Simulation summary

| crystal | functional | E_bind [meV/Å^2] | interlayer distance d [angstrom] | dipole-induced potential step at the interface [eV] |
|---|---|---|---|---|
| vertical SbI3/antimonene heterostructure of monolayers | r2SCAN+rVV10 | 10.2 | 3.80 | -0.0227 |
| vertical BiOI/GaS heterostructure of monolayers | r2SCAN+rVV10 | 11.8 | 3.61 | -0.00859 |